Calculated properties

| Formula | Symmetry | System | Method | Remark | Result |
|---|---|---|---|---|---|
| Tl₂MgZnH₆ | Fm-3m | +2.4% biaxial strain parallel to (110) | mBJ | - | directional harmonic mean hole mass ⟨1/m_h*⟩⁻¹ 0.520 m0 |
| HfZr3O8 | Pmm2 | -1.6% uniaxial strain along [010] | PBEsol | - | average electron effective mass 0.80 m0 |
| Rb₄HCl₃ | P4/mmm | -1.5% biaxial strain parallel to (100), zero out-of-plane strain | PBEsol | - | static k value 8.2 |
| V₆O₇F₅ | Amm2 | ordered Amm2 structure with 60% unlike-atom pairs | r2SCAN | - | density of electronic states g(E) within roughly 0.4 eV on either side of the Fermi level 0.363 states/eV per atom; degree of spin polarisation around E_F 100 %; maximum atom-resolved spin moment 1.621 μB |
| Ag₅HgSbO₆ | P-31c | -1.2% biaxial strain parallel to (11-20) | MACE-MPA-0 (machine-learned potential) | - | energy relative to the unstrained structure 1.584 meV per atom; average in-plane stress (σ_xx + σ_yy)/2 (tensile > 0) -1.380 GPa |
| Na₃LiNb₄O₁₂ | C2 | -0.75% biaxial strain parallel to (001) | PBEsol | doubtful | average electron effective mass 3.19 m0 |
| Ag₂PbP₂O₇ | P-1 | -2% [100] uniaxial strain | PBE | - | calculated E_gap 2.14 eV |
| FeNiB₂ | Pmn2₁ | -2.4% biaxial strain parallel to (001) | PBE | - | average volume per atom 7.7 Å3/atom |